Simulation summary

| Formula | Space group | Case | Functional | Remark | Result |
|---|---|---|---|---|---|
| bare Ru(0001) surface | - | band of the symmetric Ru-Al stretch of Al bonded to C, O and three Ru (mixed with the skeletal bend at Al bonded to C, O and three Ru; motion of the slab's own bonds; one mode per cell) at the reacting site after the step AlMe2(OiPr) → AlMe(OiPr)* + Me*, 1.0 nm² cell | rev-vdW-DF2 | the product may have lower forms | mean length of the stretching bonds 2.584 Å |
| Fe on Mo's site beside a vacancy of Se in free-standing monolayer 2H-MoSe2 | - | - | hybrid DFT (HSE06) | a hybrid suits the metal reservoir poorly; a lower bound, as the guest's own compounds aren't counted; not checked against measurements | formation energy when neutral (Mo-rich, with Fe from bcc Fe) 3.66 eV; formation energy when neutral (Se-rich, with Fe from bcc Fe) 2.51 eV |
| the reaction Si3H8* → SiH3SiH2* + SiH3* on Si-terminated CoSi2(111) precovered with 9.0 Cl per nm² | - | 1.12 nm² cell | harmonic transition-state theory on r2SCAN+rVV10//rev-vdW-DF2 | the same calculation in rev-vdW-DF2 missed its lab check on clean surfaces' barriers; the layer rearranges into a higher form than its reference, and a lower one may exist; an adsorbed state may be short-lived; the surface itself rearranges; may include a further rebuilding of the surface; only an estimate, as no saddle converged | log10 of the backward rate constant in s⁻¹ (300 °C, per site at unit coverages) -1.8 |
| SiH3N(CH3)2 adsorbed on the W-precovered (18.5 nm⁻²), Si-terminated (112) surface of tetragonal WSi2 | - | 1.24 nm² cell | RPBE//rev-vdW-DF2 | the same calculation in rev-vdW-DF2 missed its lab check on clean surfaces; a pose with a barely broken bond is lower; an adsorbed state may be short-lived; it may split as it lands; the layer is metastable; it binds differently on the clean surface | change in adsorption energy from the clean surface (positive if weaker) -2.45 eV |
| hydroxylated wz-ZnO(0001) (5.6 μ-OH nm⁻²) | - | surface O atom (bonded to 2 H and Zn; donating 2 H bonds to O; 0.7 Å above the adsorbate-free surface's top heavy atom) beside intact adsorbed Mo(CO)6, coverage 0.92 per nm² | r2SCAN ΔSCF on r2SCAN+rVV10 geometries | its lab check passed, but had no case like this; the slab has an unscreened polarization field; the slab's own field lowers the top's lines by roughly 0.2 eV against the substrate's; a bond of the surface opens | core-level O 1s binding energy (from the vacuum level of the adsorbate-free surface, calibrated to one measured line) 536.06 eV; core-level O 1s binding-energy shift (relative to the substrate's own line) 2.78 eV; initial-state part of the O 1s shift (relative to the substrate's own line) 0.94 eV |
| Si dangling bond with back-bonds to two Si and one Ge near the interface between SiO2 and Si0.75Ge0.25(110) pseudomorphic to Si | - | 0.8 Å into the Si0.75Ge0.25 from interface 2, total charge 0, reaction: Si• + HF → Si-F + H | hybrid DFT (HSE06) | one path at one site in one model; the released atom ends up bonded, not free; not checked against measurements | forward barrier 1.41 eV; reverse barrier 1.24 eV; reaction energy (final less initial state) 0.16 eV |
| ScAl7N8 | Cm | Sr on Al's site, an ordered alloy, on the 2a site with 4 N neighbours at a mean 1.91 Å | DD-RSH-CAM | this charge state isn't settled | distance from the Sr atom to its nearest neighbour, N (charge +3) 2.20 Å; displacement of the Sr atom from the lattice site (charge +3) 0.77 Å; distance from the Sr atom to its nearest neighbour, N (charge +2) 2.26 Å; displacement of the Sr atom from the lattice site (charge +2) 0.14 Å; distance from the Sr atom to its nearest neighbour, N (charge +1) 2.28 Å; displacement of the Sr atom from the lattice site (charge +1) 0.16 Å |
| β-Si3N4(0001) with 6.0 NH2 and 6.0 NH per nm² | - | band of the N-C stretch of CH3 bonded to N (mixed with the C-C stretch of CH3 bonded to C; the lower in wavenumber of 2 such; one mode per cell) at the reacting site before the step N-Hf(NH2)(NEtMe)2* + NH3 → N-Hf(NH2)2(NEtMe)* + HNEtMe (earlier: Hf(NEtMe)4 binds at N-H and loses NEtMe as HNEtMe, then NH3 replaces the grafted group's NEtMe with NH2, releasing HNEtMe), 1.5 nm² cell | r2SCAN+rVV10 | such values missed their lab check in r2SCAN+rVV10 | harmonic wavenumber 1002 cm-1 |